First-principles data

neutral complex [Ge(C<sub>7</sub>H<sub>5</sub>O<sub>3</sub>)(OH)<sub>3</sub>(H<sub>2</sub>O)] in water, trigonal bipyramidal, singlet, ligand bound by 1 carboxyl O, protonated at phenolic O; ligand, in any protonation state: salicylate
functional: B3LYP-D4/C-PCM with 12 explicit outer waters
mean bond length from Ge to the ligand's carboxyl O: 1.923 Å
mean bond length from Ge to hydroxide: 1.780 Å
mean bond length from Ge to water: 2.101 Å
number of hydrogen bonds donated to the outer waters: 4
number of hydrogen bonds accepted from the outer waters: 5